| compound | space group | system | method | result |
|---|---|---|---|---|
| MgMoN2 | P63/mmc | Hf substituting for Mo, 1 in 8 | r2SCAN meta-GGA | unit-cell parameter a 2.942 Å; unit cell dimension c 10.50 Å; mean dopant–neighbour distance over the 6 closest atoms 2.170 Å; ΔV_atom/V_atom 1.982 % |
| VNiSi | No. 156 | point defect Al(Si) (next to 4 Ni and 6 V), 1 out of 12 | DFT (PBEsol) | unit-cell parameter a 3.795 Å; unit cell dimension c 9.673 Å; mean dopant–neighbour distance over the 10 closest atoms 2.589 Å; ΔV_atom/V_atom 0.540 % |